GdO (space group R-3m)
functional: r²SCAN+rVV10
density: 7.64 g/cm³
energy above competing phases: 75 meV/atom
cohesive energy: 6.64 eV/atom